DFT results

* monoclinic Ag2Ga2SeS3 (space group C2, No. 5), Si atom occupying a Ga lattice site: DFT-HSE06 transition level above valence band (+1/0) 2.00 eV, transition level below conduction band (+1/0) 0.03 eV